Calculated properties

compound & space group & system & theory & remark & result \\
\hline
reaction intermediate of Co(CH$_{2}$CHCH$_{2}$)(CO)$_{3}$ + Al(CH$_{3}$)$_{2}$Cl → CoCl(CO)$_{3}$ + Al(CH$_{2}$CHCH$_{2}$)(CH$_{3}$)$_{2}$ (ligand exchange, gas phase) & - & singlet, with both the old and the new bonds & ωB97X-D3(BJ) & - & Co-C distance (bond that the reaction breaks) 2.05 Å; Co-C Mayer bond order (bond that the reaction breaks) 0.88; Al-Cl distance (bond that the reaction breaks) 2.21 Å; Al-Cl Mayer bond order (bond that the reaction breaks) 0.81; Co-Cl distance (bond that the reaction forms) 2.42 Å; Co-Cl Mayer bond order (bond that the reaction forms) 0.40 \\
metal–ferroelectric–metal stack (P4mm BaTiO$_{3}$ (001) film, RhAl (001) electrodes with Rh termination, short-circuited) & - & 16 cation planes thick, ending in TiO2 below and BaO above, CsCl-type RhAl strained to fit the film, abrupt single-domain model, polarized toward the top interface, reached by spontaneous reversal from the opposite polarity & TASK on r²SCAN+rVV10 geometries & the same calculation in HSE06 missed its lab check; the electrode is strained by up to 5.7% & electron barrier (interface that the polarization points away from) 0.43 eV; electron barrier (interface that the polarization points toward) 0.50 eV; hole barrier (interface that the polarization points away from) 2.20 eV; hole barrier (interface that the polarization points toward) 2.13 eV \\
bare W(110) slab & - & (cyclopentadienyl)tris(dimethylamido)hafnium adsorbed on a full inhibitor layer of butylamine (bound by BuNH2 → C4H10N* + ½ H2; 6.1 per nm²), 1.48 nm² cell, gas at 10 Pa & transition-state theory on r²SCAN+rVV10 & not checked against measurements; with estimated vibrations & log10 of the equilibrium fractional coverage by the intact molecule, ignoring reactions (250 °C) -10.2 \\
BuSH adsorbed on TiN(111), with a full layer of O in the places of the next N & - & coverage 1.08 per nm², intact & rev-vdW-DF2 & not checked against measurements; an idealized termination & adsorption energy (negative if bound) -0.54 eV \\
wurtzite GaN & P63mc & F on N's site next to a vacancy of Ga, charge 0, spin 1/2, about C1 symmetry, nucleus: N with 4 Ga at 1.94 to 1.96 Å, 2.98 Å from the atom with the most spin & DD-PBE0 on HSE06 geometries & - & isotropic ¹⁴N hyperfine coupling a 4.21 MHz; axial ¹⁴N hyperfine coupling b (A∥ = a + 2b) 2.00 MHz; quadrupole coupling eQVzz/h of ¹⁴N 0.07 MHz; net spin on the atom (in its Voronoi cell) 0.035 electrons \\
amorphous In-Ga-Zn oxide (In:Ga:Zn = 2:2:1) & - & Zn atom (bonded to 5 O; 3.69 Å from the defect) at interstitial H (charge -1; as H on metal; nearest metals Ga at 1.8 Å, Zn at 1.9 Å, In at 2.0 Å, Ga at 3.3 Å and Zn at 3.7 Å) & HSE06 on r²SCAN geometries & such values missed their lab check; a learned potential made the glass; usually not the lowest form at this charge & quadrupole coupling C_Q of ⁶⁷Zn 8.8 MHz \\
Ca-doped m-ZrO$_{2}$ (P21/c), 3.12 cat% Ca, with 1.56% compensating O vacancies & - & clamped to the polar phase's (001) plane at -1% biaxial strain, in its own lowest orientation, one quasi-random Zr31CaO63 cell & DFT (LDA) & not checked against measurements & mean static permittivity (at fixed strain) 18.6; static permittivity normal to the film (at fixed strain, with its long axis along the film's normal and its twofold axis in the film's plane) 15.7; mean optical permittivity 5.24; lowest principal static permittivity (at fixed strain) 15.6; middle principal static permittivity (at fixed strain) 19.7; highest principal static permittivity (at fixed strain) 20.7 \\
amorphous In-Ga-Zn-O (In:Ga:Zn = 3:2:1) & - & Ga atom (bonded to 5 O; 2.51 Å from the defect) at interstitial H (charge -1; as a hydroxyl; nearest metals Zn at 2.3 Å, Ga at 2.5 Å, In at 2.7 Å, In at 2.7 Å and In at 2.7 Å) & HSE06 on r²SCAN geometries & such values missed their lab check; a learned potential made the glass; it may ionize in a larger cell; metals trap two of the electrons, and in HSE06 such forms are almost never as stable as charge +1; includes a lasting rearrangement of the glass & quadrupole coupling C_Q of ⁷¹Ga 11.9 MHz \\